DFT results

| compound | symmetry | system | functional | surface formation energy [J/m^2] |
|---|---|---|---|---|
| PtAg3 | I4/mmm | (112)-oriented surface | r2SCAN | 1.08 |